DFT results

1. ordered Hf0.25Zr0.25Ti1.5Ge in Amm2: r²SCAN mean nearest-neighbour (NN) distance of hafnium for a coordination number of 5 2.726 Å